DFT results

[r2SCAN meta-GGA] SiAs2O7 (space group No. 4): computed direct band gap = 4.08 eV
[r2SCAN meta-GGA] CsSrRu3IrAs4 (space group No. 25): density ρ = 7.56 g/cc, formation energy ΔEcp relative to the most competing phases = 21 meV per atom, cohesive energy per atom = 4.65 eV atom⁻¹, D(EF) = 0.39 per eV per atom
[r2SCAN meta-GGA] BaNd2Ir2H12Te (space group C2/m), (001) surface: γ_surf = 0.33 J/m2
[r2SCAN meta-GGA] Sc3ReC4 (space group No. 71), (101) slab: γ_surf = 2.24 J/m2
[HSE06 hybrid DFT] Bi4(TeO3)4ICl3 (space group No. 1): computed band gap = 3.96 eV
[r²SCAN+rVV10] Mg2TeSe (space group No. 59): average volume per atom = 23.1 A^3/atom
[r2SCAN meta-GGA] KNa11BiNb3O16 (space group No. 1), point defect V_{O}^0, O-rich: formation energy = 2.10 eV
[r2SCAN meta-GGA] Cd10Ga3O16 (space group R-3m) (remark: the magnetic order is undecided): highest magnetic moment on any atom = 0.22 Bohr magnetons, μ0M = 0.09 T, abs(P(EF)) = 98 %, energy by which FM order is favored over the best competing order = 1 meV per magnetic atom
[r²SCAN+rVV10] CsCuMgTe2 (space group I-4m2): shear modulus = 16 GPa, Young's modulus of elasticity = 40 GPa
[r2SCAN meta-GGA] BaBeGeO4 (space group P21/c): density ρ = 4.91 g/cc, formation energy ΔEcp relative to the most competing phases = 6 meV per atom, cohesive energy per atom = 5.61 eV atom⁻¹
[r2SCAN meta-GGA] Cu5Si (space group C2/m): magnetic moment per atom = 0.00 Bohr magnetons per atom
[HSE06+D3] NaCu2AsS4 (space group No. 121): formation energy from the elements = -0.47 eV atom⁻¹
[r²SCANh] CuVO4 (space group No. 15): average volume per atom = 12.4 A^3/atom
[r2SCAN meta-GGA] Mg2Ni3Si (space group No. 213): average volume per atom = 13.0 A^3/atom
[B3LYP] Pt7IrO15F (space group P32): formation energy from the elements = -0.55 eV atom⁻¹
[r2SCAN meta-GGA] CaLaAl3O7 (space group P21): formation energy from the elements = -3.44 eV atom⁻¹